Calculated properties

PBEsol gives a (001)-oriented LiCoAs surface (P4/nmm, no. 129) (12.1-Å-thick slab) a density of states within about 0.2 eV of the Fermi level of 0.789 states/eV per atom.
optB86b-vdW predicts that Li₃Al₂GaO₆ (C2/m, no. 12) has a calculated widest gap near the Fermi level of 5.418 eV and a calculated gap between filled and empty levels of 5.418 eV.
HSE06 gives the (10-10) surface of Hg2SSe (P63mc) (3.8 Å film) a calculated band gap of 1.32 eV.
PBE gives a Mo_Nb center (6-fold site) in Ti₂NbAlC₂ (P3m1, no. 156) (substituted fraction x = 1/8) a substitution energy of 0.92 eV.
PBEsol gives AuAg₅ (P3̄m1, no. 164) (remark: doubtful) a density of states within about 0.4 eV of the Fermi level of 0.254 states/eV per atom.
PBE gives a (110)-oriented Mo₂Cr surface (I4/mmm, no. 139) (8.7-Å-thick slab) (remark: doubtful) a surface energy of 2.78 J/m2.
LDA gives a (001)-oriented PbWS₄ surface (I4₁/a, no. 88) (3.9-Å-thick slab) (remark: doubtful: it includes the strain energy of another functional's geometry) a surface energy of 0.32 J/m2.
rev-vdW-DF2 predicts that a Va_N[0] center (site 4 of 8) in ScB₇N₈ (Cm, no. 8) (48-atom host supercell) has a mean outward shift of the defect site's first shell of neighbours of 0.030 Å and a largest shift of a host atom of 0.918 Å.
PBEsol gives a (001)-oriented PdSi surface (Pmmn, no. 59) (15.0-Å-thick slab) a mean distance to the nearest neighbour of 2.440 Å, a distance between the film's outermost nuclei of 13.13 Å and a shortest distance between two atoms of 2.368 Å.
PBE predicts that CuAu-type NaBi has a density of states within about 0.2 eV of the Fermi level of 0.416 states/eV per atom and a mean Fermi velocity of 9.549 10⁵ m/s.
AM05 gives a (110)-oriented RuO₂ surface (Pa3̄, no. 205) (6.8-Å-thick slab) (remark: doubtful: it includes the strain energy of another functional's geometry) a surface energy of 1.90 J/m2.
PBEsol predicts that Ti₂W₃ (C2/m, no. 12) has a density of states within about 0.2 eV of the Fermi level of 1.102 states/eV per atom.
PBE gives a (010)-oriented Pt₂GeSi surface (P2₁/m, no. 11) (3.7-Å-thick slab) a density of states within about 0.2 eV of the Fermi level of 0.608 states/eV per atom.
r2SCAN predicts that a (001)-oriented MoSi2-type Ti₂Zn surface (10.7-Å-thick slab) has a density of states within about 0.2 eV of the Fermi level of 1.236 states/eV per atom.
PET-OMat-S (machine-learned potential) predicts that MgPbSSe (R3m, no. 160) has a shear modulus (Hill average) of 29.34 GPa, a Young's modulus (Hill average) of 74.86 GPa, an elastic constant C11 of 87.97 GPa, an elastic constant C12 of 36.13 GPa, an elastic constant C13 of 38.95 GPa and an elastic constant C33 of 97.28 GPa.
LDA predicts that a H_O center (next to 2 Ru) in Sr₂TiRuO₆ (P4/mmm, no. 123) (substituted fraction x = 1/24) has a density of states within about 0.4 eV of the Fermi level of 0.433 states/eV per atom.